First-principles data

Q: What does HSE06 give for AlCdCrF6 in P312, trigonal (on the lattice of CrCdInF6)?
A: The lowest zone-center optical phonon frequency (negative if imaginary) is -102.5 1/cm.

Q: What does r2SCAN give for RuW in Cmmm, orthorhombic (on the lattice of TaRu)?
A: The electron-phonon mass enhancement parameter λ is 0.373 and the electronic MFP λ_e (T = 300 K) is 9.605 nm.